First-principles data

Calculations on HfIrSi₂ in #31 with PBEsol yield a wavenumber of the lowest-lying optical phonon at the Brillouin zone centre (negative if imaginary) of 73.59 1/cm, a total EPC strength λ of 0.725 and an electron mean free path (EMFP) at 300 K of 2.578 nm.
With r2SCAN+D3(BJ), we obtain for Hf₂PtSe₃STe₂ in #8 ((001) in-plane biaxial strain of +3%) a wavenumber of the lowest-lying optical phonon at the Brillouin zone centre (negative if imaginary) of 46.86 1/cm.
Calculations on Hf₃PtSe₈ in #164 ((0001) in-plane biaxial strain of -0.8%) with rVV10 yield a wavenumber of the lowest-lying optical phonon at the Brillouin zone centre (negative if imaginary) of 15.71 1/cm.
Calculations on Cd₂GaPN₄ in #31 with PBEsol yield a wavenumber of the lowest-lying optical phonon at the Brillouin zone centre (negative if imaginary) of 75.92 1/cm.
With r2SCAN, we obtain for MgH2 in Pnma a wavenumber of the lowest-lying optical phonon at the Brillouin zone centre (negative if imaginary) of 130.2 1/cm.
Calculations on CsScTe₂ in #40 with PBEsol yield a wavenumber of the lowest-lying optical phonon at the Brillouin zone centre (negative if imaginary) of 22.76 1/cm, a relative permittivity εr (electronic contribution, averaged over directions) of 4.643 and a long-wavelength index of refraction (isotropic average) of 2.155.
With PBEsol, we obtain for HfTaN in P3m1 (on the lattice of HfZrN) a wavenumber of the lowest-lying optical phonon at the Brillouin zone centre (negative if imaginary) of 85.06 1/cm, a phonon-limited basal-plane resistivity at 300 K of 41.33 μΩ-cm, a 300 K lattice-scattering resistivity along c of 25.41 μΩ-cm, a total EPC strength λ of 0.276 and an electron mean free path (EMFP) at 300 K of 8.514 nm.
Calculations on Hg₄STe₃ in #156 with PBEsol yield a wavenumber of the lowest-lying optical phonon at the Brillouin zone centre (negative if imaginary) of 16.31 1/cm.
Calculations on Ag₂HgGeTe₄ in #121 with PBEsol yield a wavenumber of the lowest-lying optical phonon at the Brillouin zone centre (negative if imaginary) of 23.16 1/cm.
Calculations on CaNi₂Zn₂ in #139 with PET-OMat-S (machine-learned potential) yield a wavenumber of the lowest-lying optical phonon at the Brillouin zone centre (negative if imaginary) of 98.05 1/cm.
With r2SCAN+D3(BJ), we obtain for SO₂ in #4 (at 3 gigapascals) a wavenumber of the lowest-lying optical phonon at the Brillouin zone centre (negative if imaginary) of 78.45 1/cm.
With HSE06+D3, we obtain for ZrS₃ in #11 (ε_[100] = -2%, uniaxial) a wavenumber of the lowest-lying optical phonon at the Brillouin zone centre (negative if imaginary) of 75.54 1/cm.
Calculations on YAgS₂ in #164 with PET-OMAD-S+D3(BJ) (machine-learned potential) yield a wavenumber of the lowest-lying optical phonon at the Brillouin zone centre (negative if imaginary) of 53.28 1/cm.
Calculations on Sr₃Ag₂Mg₂P₄ in #164 (ε_biax = +2% in the (101̄0) plane, all other strains zero) with r2SCAN yield a wavenumber of the lowest-lying optical phonon at the Brillouin zone centre (negative if imaginary) of 51.67 1/cm.
With PET-MAD-S 1.6 (machine-learned potential), we obtain for Ga2Al2N3As in P3m1 (+1% biaxial strain in the (0001) plane) a wavenumber of the lowest-lying optical phonon at the Brillouin zone centre (negative if imaginary) of 81.22 1/cm.
With PBEsol, we obtain for CaZnGa6 in P4/mmm a wavenumber of the lowest-lying optical phonon at the Brillouin zone centre (negative if imaginary) of -49.69 1/cm.